{"compound": "Y3Sb2Se", "space_group": "P-3m1", "system": "(11-20) surface, 6.4 Å film", "method": "N12", "average DOS within approximately ±0.2 eV of the Fermi level [states/eV per atom]": 0.548}
{"compound": "CoNi₂Sn₄ intermetallic", "space_group": "C2/m, no. 12", "system": "(110) slab, 11.3 Å thick film", "method": "PBEsol", "average DOS within approximately ±0.2 eV of the Fermi level [states/eV per atom]": 0.667}
{"compound": "Ta₃W₂Mo₂ intermetallic", "space_group": "P-1, no. 2", "system": "(010) slab, 11.9 Å thick film", "method": "rev-vdW-DF2", "average DOS within approximately ±0.2 eV of the Fermi level [states/eV per atom]": 0.803}
{"compound": "La₅RuSn₂ intermetallic", "space_group": "Pbam, no. 55", "system": "(010) slab, 6.2 Å thick film", "method": "r2SCAN+D3(BJ)+SOC", "average DOS within approximately ±0.2 eV of the Fermi level [states/eV per atom]": 0.885}
{"compound": "ordered Sn₀.₂₅Ge₀.₇₅", "space_group": "Pmm2, no. 25", "method": "BLYP", "average DOS within approximately ±0.2 eV of the Fermi level [states/eV per atom]": 0.047}
{"compound": "lanthanum platinum zinc silicide (LaPt₂ZnSi)", "space_group": "P4/nmm, no. 129", "system": "(100) slab, 8.4 Å thick film", "method": "LDA", "average DOS within approximately ±0.2 eV of the Fermi level [states/eV per atom]": 0.643}
{"compound": "YFe2Ge2", "space_group": "I4/mmm", "system": "(100) surface, 5.9 Å film", "method": "HSE06", "average DOS within approximately ±0.2 eV of the Fermi level [states/eV per atom]": 0.301, "spin polarisation of the electronic states near the Fermi level [%]": 47.01, "largest on-site spin moment [Bohr magnetons]": 2.885}
{"compound": "Au₄Ag₃Sn₂ intermetallic", "space_group": "C2/m, no. 12", "system": "(100) slab, 17.5 Å thick film", "method": "HSE06", "average DOS within approximately ±0.2 eV of the Fermi level [states/eV per atom]": 0.274}
{"compound": "(10-10)-oriented Pd₃Ni₃Ge₂Si surface", "space_group": "P-62m, no. 189", "system": "16.1 Å thick film", "method": "HSE06", "average DOS within approximately ±0.2 eV of the Fermi level [states/eV per atom]": 0.214}
{"compound": "HfPt2Si2", "space_group": "I4/mmm", "system": "(100) surface, 5.9 Å film", "method": "TASK", "average DOS within approximately ±0.2 eV of the Fermi level [states/eV per atom]": 0.536}
{"compound": "MgTiAu₄ intermetallic", "space_group": "P4/mmm, no. 123", "system": "(110) slab, 7.2 Å thick film", "method": "r2SCAN+SOC", "average DOS within approximately ±0.2 eV of the Fermi level [states/eV per atom]": 0.726}
{"compound": "Ti2PBi", "space_group": "P63/mmc", "method": "EV93", "average DOS within approximately ±0.2 eV of the Fermi level [states/eV per atom]": 0.427}
{"compound": "iron nickel boride (Fe₂NiB)", "space_group": "Pnma, no. 62", "system": "(010) slab, 9.8 Å thick film", "method": "PBEsol", "average DOS within approximately ±0.2 eV of the Fermi level [states/eV per atom]": 0.787, "spin polarisation of the electronic states near the Fermi level [%]": -32.40, "largest on-site spin moment [Bohr magnetons]": 2.422}
{"compound": "RuCoNi₂ intermetallic", "space_group": "R-3m, no. 166", "system": "(10-10) slab, 5.9 Å thick film", "method": "optPBE-vdW", "average DOS within approximately ±0.2 eV of the Fermi level [states/eV per atom]": 1.636, "spin polarisation of the electronic states near the Fermi level [%]": -38.67, "largest on-site spin moment [Bohr magnetons]": 1.820}
{"compound": "Fe₂Al intermetallic", "space_group": "I4₁/amd, no. 141", "system": "(110) slab, 5.0 Å thick film", "method": "r2SCAN", "average DOS within approximately ±0.2 eV of the Fermi level [states/eV per atom]": 0.519, "spin polarisation of the electronic states near the Fermi level [%]": -42.21, "largest on-site spin moment [Bohr magnetons]": 2.962}
{"compound": "MgLaNi₂Ga₂ intermetallic", "space_group": "P-3m1, no. 164", "system": "(11-20) slab, 4.2 Å thick film", "method": "HSE12s", "average DOS within approximately ±0.2 eV of the Fermi level [states/eV per atom]": 0.581}